First-principles data

At the r²SCAN level, ScTi3Sn2N2 in P3m1, trigonal shows an average interband ε₂ between 800 and 2500 nm of 30. According to r²SCAN, Sc4NiCu2Ga in R-3m, rhombohedral has an average interband ε₂ between 800 and 2500 nm of 21.